Simulation summary

formula, space group, system, functional, remark, result
FeIr3(111) surface, Pm-3m, -, RPBE, -, adsorption energy of atomic hydrogen at the GGA-RPBE level -0.34 eV; adsorption energy of atomic sulfur at the GGA-RPBE level -2.008 eV; ΔE_H* − ΔE_S* (RPBE) 1.66 eV
WRh(001) surface, Pmma, -, RPBE, -, adsorption energy of atomic hydrogen at the GGA-RPBE level -0.544 eV
Pd6Ag5Sn(113) surface, Pmmm, -, RPBE, -, adsorption energy of atomic hydrogen at the GGA-RPBE level -0.37 eV
Mo3MnB4(001) surface, Pmm2, -, RPBE, -, adsorption energy of atomic hydrogen at the GGA-RPBE level 0.021 eV; ΔE_CO* (RPBE) -1.38 eV; relative adsorption energy E_ad(H) − E_ad(CO) at the RPBE level 1.40 eV
Mn6Co5Ga(001) surface, Cmmm, slab: large, RPBE, -, adsorption energy of atomic hydrogen at the GGA-RPBE level -0.41 eV; adsorption energy of atomic nitrogen at the GGA-RPBE level -1.26 eV; ΔE_H* − ΔE_N* (RPBE) 0.848 eV
Ba7In3O2(010) surface, Cmmm, -, RPBE, -, adsorption energy of atomic hydrogen at the GGA-RPBE level -0.58 eV
Cs2ZrAs2(010) surface, Ibam, -, RPBE, relaxed again to a volume 9% larger than its try's, adsorption energy of atomic hydrogen at the GGA-RPBE level 0.73 eV
Nb2AuAl3, P6_3/mmc, -, RPBE, -, adsorption energy of atomic hydrogen at the GGA-RPBE level -0.62 eV